1. Ti₂TaNbRu₄ (P4/mmm, #123): DFT (r2SCAN) formation energy -0.57 eV per atom
2. LaBr₂, ultrathin sheet, biaxially strained in plane by +1%: DFT (PBE) mean distance to the nearest neighbour 3.068 Å, height between the outermost atoms 3.775 Å, shortest distance from La to its first shell of neighbours 3.068 Å, longest distance from La to its first shell of neighbours 3.068 Å